Computed values

Calculations on MgCd3F8 in Immm with TPSSh (remark: doubtful: it includes the strain energy of another functional's geometry) yield an E$_{mix}$ (ref. MgF$_2$ and CdF$_2$, both P42/mnm) of 20.08 meV per atom.